Simulation summary

compound & system & theory & result \\
\hline
m-Hf$_{0.5}$Zr$_{0.5}$O$_2$ in P21/c co-substituted on the anion sublattice by N (3.12%) and F (3.12%) & stress-free, one quasi-random Hf16Zr16O60N2F2 cell & r2SCAN+rVV10 & mean Bader charge on Hf atoms 2.72 e; mean Bader charge on Zr atoms 2.67 e; mean Bader charge on O atoms -1.35 e; mean Bader charge on N atoms -1.71 e; mean Bader charge on F atoms -0.81 e \\
N-doped Pca2₁ HfO$_2$ with N substituting on 3.12% of the anion sublattice and compensating O vacancies on 1.56% of O sites & (001) film at -2% biaxial strain, Hf32O61N2 cell & r2SCAN+rVV10 & mean Bader charge on Hf atoms 2.71 e; mean Bader charge on O atoms -1.36 e; mean Bader charge on N atoms -1.73 e \\